Calculated properties

| Compound | Space group | Method | Minimum vertical band gap from one-shot GW with spin-orbit coupling [eV] | Calculated G0W0+SOC direct–fundamental gap difference [eV] |
|---|---|---|---|---|
| monoclinic GaSi4C4N | #5 | G₀W₀@r2SCAN (with r2SCAN's spin-orbit coupling added) | 2.80 | 0.00 |
| tetragonal MoWBiKO8 | #82 | G₀W₀@r2SCAN (with r2SCAN's spin-orbit coupling added) | 4.51 | 0.40 |